- rhombohedral Ca2YCu2Si2S (R-3m): DFT-r2SCAN resistivity at 300 K of a square wire 8 nm wide in r2SCAN, with any correction for spin-orbit coupling 32.0 μΩ cm, Drude lifetime of the electrons at 300 K in r2SCAN, with any correction for spin-orbit coupling 16.7 fs, phonon-limited resistivity at 77 K by Ziman's formula in r2SCAN, with any correction for spin-orbit coupling 3.25 μΩ cm, plasma energy in r2SCAN, with any correction for spin-orbit coupling 3.40 eV, rise of the phonon-limited resistivity with temperature at 300 K in r2SCAN, with any correction for spin-orbit coupling 0.382 % per K, ratio of the highest to the lowest resistivity by direction 96.73
- rhombohedral Zr2B2C (R-3m), spin-orbit: if heavy: DFT-r2SCAN resistivity at 300 K of a square wire 8 nm wide in r2SCAN, with any correction for spin-orbit coupling 34.2 μΩ cm
- orthorhombic LaNi5Ge2 (Immm): DFT-r2SCAN resistivity at 300 K of a square wire 8 nm wide in r2SCAN, with any correction for spin-orbit coupling 53.0 μΩ cm, Drude lifetime of the electrons at 300 K in r2SCAN, with any correction for spin-orbit coupling 13.5 fs, phonon-limited resistivity at 77 K by Ziman's formula in r2SCAN, with any correction for spin-orbit coupling 7.70 μΩ cm, plasma energy in r2SCAN, with any correction for spin-orbit coupling 2.95 eV, rise of the phonon-limited resistivity with temperature at 300 K in r2SCAN, with any correction for spin-orbit coupling 0.353 % per K, ratio of the highest to the lowest resistivity by direction in r2SCAN, with any correction for spin-orbit coupling 1.57
- rhombohedral Ca4ScN3 (R-3m), spin-orbit: if heavy: DFT-r2SCAN resistivity at 300 K of a square wire 8 nm wide in r2SCAN, with any correction for spin-orbit coupling 21.4 μΩ cm
- tetragonal Na4Pd2O (I4/mmm), spin-orbit: if heavy: DFT-r2SCAN resistivity at 300 K of a square wire 8 nm wide in r2SCAN, with any correction for spin-orbit coupling 20.4 μΩ cm
- tetragonal Mg2NiZnGe2 (P-4m2), spin-orbit: if heavy: DFT-r2SCAN resistivity at 300 K of a square wire 8 nm wide in r2SCAN, with any correction for spin-orbit coupling 24.3 μΩ cm
- Zr6Al3BC7 (R3m), spin-orbit: if heavy: DFT-r2SCAN resistivity at 300 K of a square wire 8 nm wide in r2SCAN, with any correction for spin-orbit coupling 48.5 μΩ cm
- orthorhombic ScCoB2 (Cmcm), spin-orbit: if heavy: DFT-r2SCAN resistivity at 300 K of a square wire 8 nm wide in r2SCAN, with any correction for spin-orbit coupling 20.5 μΩ cm